Computed values

| Crystal | System | Theory | Remark | Segregation energy from a substitutional site in bulk TiSi2 (negative if bound) (most stable site) [eV] |
|---|---|---|---|---|
| Mg substituting for Si at the (011) twin boundary in C54 TiSi2 | one solute atom per 1.13 nm², with a the shortest axis and c the longest | RPBE | not checked against measurements | 0.01 |